Simulation summary

- BiWVO6 in C2/m: PBE+U cell volume per atom 13.7 Å³ per atom
- AsBInP in R3m, rhombohedral: LDA lowest zone-centre optic mode frequency (negative when imaginary) 43.21 cm^-1
- Na4O4Ru in I4/m, tetragonal: SevenNet-0 (machine-learned potential) (remark: without LO-TO splitting) top zone-centre optical mode 583 cm^-1
- MgO2Zn in Pmn2_1, orthorhombic: PBE formation enthalpy -2.04 eV per atom